Calculated properties

Q: What does PBEsol give for TlI-type AgCl [Cmcm]?
A: The energy difference ΔE vs. the rock salt (B1) structure is 16.22 meV atom⁻¹.

Q: What does PET-OMat-S+D3(BJ) (machine-learned potential) give for zinc blende sodium chloride?
A: The energy difference ΔE vs. the rock salt (B1) structure is 129.2 meV atom⁻¹.

Task: estimate the r2SCAN result for HfN (hafnium nitride) [P63/mmc] (remark: doubtful: it includes the strain energy of another functional's geometry).
Answer: energy difference ΔE vs. the rock salt (B1) structure 17.60 meV atom⁻¹

Q: What does PBEsol give for AsTe [P63/mmc] (NiAs-type starting geometry) (remark: doubtful)?
A: The energy difference ΔE vs. the rock salt (B1) structure is 98.26 meV atom⁻¹.

Q: What does SevenNet-0 (machine-learned potential) give for ErAs (erbium arsenide) [F-43m]?
A: The energy difference ΔE vs. the rock salt (B1) structure is 458.6 meV atom⁻¹.

Task: estimate the r2SCAN+D4 result for KBr [F-43m].
Answer: energy difference ΔE vs. the rock salt (B1) structure 145.3 meV atom⁻¹

Q: What does SevenNet-0 (machine-learned potential) give for AlSb (aluminum antimonide) [F-43m]?
A: The energy difference ΔE vs. the rock salt (B1) structure is -174.6 meV atom⁻¹.

Task: estimate the MACE-MPA-0 (machine-learned potential) result for alpha-germanium telluride [R3m] (remark: doubtful: it includes the strain energy of another functional's geometry).
Answer: energy difference ΔE vs. the rock salt (B1) structure -9.45 meV atom⁻¹

Task: estimate the PET-OMAD-S (machine-learned potential) result for CsCl-type barium sulfide.
Answer: energy difference ΔE vs. the rock salt (B1) structure 168.0 meV atom⁻¹

Q: What does PBE give for CsCl (cesium chloride) [P63/mmc] (remark: doubtful: it includes the strain energy of another functional's geometry)?
A: The energy difference ΔE vs. the rock salt (B1) structure is 44.24 meV atom⁻¹.

Q: What does revPBE give for B4 magnesium oxide?
A: The energy difference ΔE vs. the rock salt (B1) structure is 48.80 meV atom⁻¹.

Task: estimate the GFN1-xTB (tight binding) result for VC (vanadium carbide) [P63/mmc] (input structure: wurtzite (B4)).
Answer: energy difference ΔE vs. the rock salt (B1) structure 331.5 meV atom⁻¹

Q: What does RPBE give for δ′-niobium nitride (remark: doubtful: it includes the strain energy of another functional's geometry)?
A: The energy difference ΔE vs. the rock salt (B1) structure is -24.57 meV atom⁻¹.

Task: estimate the PBE result for CsCl-type lithium bromide (remark: doubtful: it includes the strain energy of another functional's geometry).
Answer: energy difference ΔE vs. the rock salt (B1) structure 271.4 meV atom⁻¹

Q: What does PBEsol give for RbBr [F-43m]?
A: The energy difference ΔE vs. the rock salt (B1) structure is 112.5 meV atom⁻¹.

Task: estimate the revTPSS result for GeSe (germanium selenide) [F-43m] (remark: doubtful: it includes the strain energy of another functional's geometry).
Answer: energy difference ΔE vs. the rock salt (B1) structure 335.5 meV atom⁻¹

Q: What does LDA (VWN) give for wurtzite cadmium selenide [P63mc] (remark: doubtful: it includes the strain energy of another functional's geometry)?
A: The energy difference ΔE vs. the rock salt (B1) structure is -77.31 meV atom⁻¹.

Task: estimate the SCAN result for LiCl (lithium chloride) [Pm-3m].
Answer: energy difference ΔE vs. the rock salt (B1) structure 296.6 meV atom⁻¹

Q: What does PW91 give for GeS (germanium monosulfide) [F-43m] (remark: doubtful: it includes the strain energy of another functional's geometry)?
A: The energy difference ΔE vs. the rock salt (B1) structure is 279.4 meV atom⁻¹.

Q: What does rev-vdW-DF2 give for PbSe (lead selenide) [I4/mmm]?
A: The energy difference ΔE vs. the rock salt (B1) structure is 1.13 meV atom⁻¹.

Q: What does r2SCAN give for CdTe (cadmium telluride) [I4/mmm]?
A: The energy difference ΔE vs. the rock salt (B1) structure is 2.32 meV atom⁻¹.

Task: estimate the PBE result for zinc blende calcium telluride.
Answer: energy difference ΔE vs. the rock salt (B1) structure 238.9 meV atom⁻¹

Task: estimate the GFN1-xTB (tight binding) result for WC-type vanadium nitride.
Answer: energy difference ΔE vs. the rock salt (B1) structure 130.3 meV atom⁻¹

Q: What does PET-OMAD-S (machine-learned potential) give for NaI (sodium iodide) [P63/mmc] (remark: doubtful: it includes the strain energy of another functional's geometry)?
A: The energy difference ΔE vs. the rock salt (B1) structure is 42.14 meV atom⁻¹.

Task: estimate the PET-OMAD-S (machine-learned potential) result for LuSe (lutetium monoselenide) [P63/mmc].
Answer: energy difference ΔE vs. the rock salt (B1) structure -69.38 meV atom⁻¹

Task: estimate the GFN1-xTB (tight binding) result for PbTe (lead telluride) [P63/mmc].
Answer: energy difference ΔE vs. the rock salt (B1) structure 137.7 meV atom⁻¹

Q: What does LDA give for AlN [P-6m2] (remark: doubtful: it includes the strain energy of another functional's geometry)?
A: The energy difference ΔE vs. the rock salt (B1) structure is 690.0 meV atom⁻¹.

Q: What does PBE give for NbC [F-43m] (remark: doubtful: it includes the strain energy of another functional's geometry)?
A: The energy difference ΔE vs. the rock salt (B1) structure is 572.6 meV atom⁻¹.

Q: What does PBEsol give for YN (yttrium nitride) [P63/mmc] (input structure: wurtzite (B4))?
A: The energy difference ΔE vs. the rock salt (B1) structure is 124.7 meV atom⁻¹.

Task: estimate the r2SCAN result for GeSb (germanium antimonide) [F-43m] (remark: doubtful: it includes the strain energy of another functional's geometry).
Answer: energy difference ΔE vs. the rock salt (B1) structure 158.0 meV atom⁻¹

Q: What does PET-OMat-S (machine-learned potential) give for ZrN (zirconium nitride) [P-6m2]?
A: The energy difference ΔE vs. the rock salt (B1) structure is 382.7 meV atom⁻¹.

Q: What does rSCAN give for zinc-blende TiC [F-43m] (remark: doubtful: it includes the strain energy of another functional's geometry)?
A: The energy difference ΔE vs. the rock salt (B1) structure is 688.2 meV atom⁻¹.